Calculated properties

1. O vacancy near the interface of orthorhombic Hf$_{0.5}$Zr$_{0.5}$O$_{2}$(100) on amorphous SiO$_{2}$, 5.7 Å into the orthorhombic Hf0.5Zr0.5O2 from interface 2, at a site bonded to 2 Hf + 1 Zr: HISS (remark: one site in one model; the same calculation in HSE06 missed its lab check) thermodynamic transition level (0/-2) with respect to the valence band maximum of orthorhombic Hf$_{0.5}$Zr$_{0.5}$O$_{2}$ 5.78 eV